{"formula": "Sc3TiP4", "sg": "Cmmm, no. 65", "xc": "r2SCAN", "states at the Fermi level [per eV per atom]": 0.27}
{"formula": "Cs3K3MnBr8", "sg": "R-3m, no. 166", "xc": "r²SCAN+U+rVV10", "hole mass (in the ab plane) [m_e]": 18}
{"formula": "Y2AuZn3Al4", "sg": "P-4m2", "xc": "r2SCAN", "interband ε2 (0.5 eV)": 44, "interband ε2 (0.75 eV)": 29, "interband ε2 (1 eV)": 28, "interband ε2 (1.25 eV)": 23, "interband ε2 (1.5 eV)": 25, "interband ε2 (2 eV)": 22}
{"formula": "Ta2CoAs", "sg": "P2_1/m, no. 11", "xc": "r2SCAN", "states at the Fermi level per eV per atom of its element (Ta 5d)": 0.48, "states at the Fermi level per eV per atom of its element (Co 3d)": 0.67, "states at the Fermi level per eV per atom of its element (As 4s)": 0.006, "states at the Fermi level per eV per atom of its element (As 4p)": 0.070}
{"formula": "Rb6RuF12", "sg": "R-3, no. 148", "xc": "r2SCAN", "energy above hull [meV/atom]": 70, "cohesive energy [eV/atom]": 3.59, "density [g/cm³]": 3.03}
{"formula": "Ca2ZrF8", "sg": "I-42m, no. 121", "xc": "r2SCAN", "nearest neighbours (Zr–F) [Å]": 2.02, "nearest neighbours (Ca–F) [Å]": 2.19}
{"formula": "Ca2AgAl2", "sg": "C2/m", "xc": "r2SCAN", "remark": "metallic, and in good metals electrons carry most of the heat", "bulk over shear modulus": 2.22, "longitudinal sound speed [km/s]": 4.87, "transverse sound speed [km/s]": 2.58, "mean sound speed [km/s]": 2.89, "Debye temperature [K]": 295, "minimum lattice thermal conductivity [W/(m K)]": 0.66}
{"formula": "SrAu4Cd2", "sg": "I4/mmm, no. 139", "xc": "r2SCAN", "unscreened plasma energy of free electrons [eV]": 5.42, "least unscreened plasma energy over polarisations [eV]": 5.17, "plasmonic quality −ε1/ε2 at 633 nm": 0.45, "sunlight absorbed by an opaque piece [%]": 33, "daylight through a 10 nm film [%]": 22, "width of hyperbolic range [eV]": 0.00}
{"formula": "Nb2CoNi3", "sg": "P6_3/mmc, no. 194", "xc": "r2SCAN", "mean interband ε2 from 800 to 2500 nm": 68}
{"formula": "Ta2VCr3", "sg": "R-3m, no. 166", "xc": "r2SCAN", "interband ε2 (0.5 eV)": 19, "interband ε2 (0.75 eV)": 21, "interband ε2 (1 eV)": 24, "interband ε2 (1.25 eV)": 31, "interband ε2 (1.5 eV)": 35, "interband ε2 (2 eV)": 46}
{"formula": "C16H19BrFeO3", "sg": "P2_1, no. 4", "xc": "r²SCAN+rVV10", "energy above hull [meV/atom]": 242, "cohesive energy [eV/atom]": 4.71, "density [g/cm³]": 1.77}
{"formula": "YZr2B6", "sg": "P6/mmm, no. 191", "xc": "r2SCAN", "electrons per atom (filled shells, Y 4d)": 2.2, "band centre from the Fermi level (filled shells, Y 4d) [eV]": -3.22, "electrons per atom (filled shells, Zr 4d)": 2.9, "band centre from the Fermi level (filled shells, Zr 4d) [eV]": -2.76, "electrons per atom (filled shells, B 2p)": 2.5, "band centre from the Fermi level (filled shells, B 2p) [eV]": -3.71}
{"formula": "Hf4TiN4", "sg": "I4/m", "xc": "r2SCAN", "hydrostatic bulk modulus [GPa]": 225}
{"formula": "Y2CuB4O10", "sg": "P21/c", "xc": "r²SCAN+U", "theoretical least direct gap [eV]": 2.24}
{"formula": "Hf4VIr3", "sg": "I4/mmm, no. 139", "xc": "r2SCAN", "electrons per atom (filled shells, Hf 5d)": 3.0, "band centre from the Fermi level (filled shells, Hf 5d) [eV]": -3.15, "electrons per atom (filled shells, V 3d)": 4.0, "band centre from the Fermi level (filled shells, V 3d) [eV]": -1.29, "electrons per atom (filled shells, Ir 5d)": 7.9, "band centre from the Fermi level (filled shells, Ir 5d) [eV]": -3.70}
{"formula": "K2NiCl5", "sg": "I4mm, no. 107", "xc": "r²SCAN+U+rVV10", "formation energy [eV/atom]": -1.45}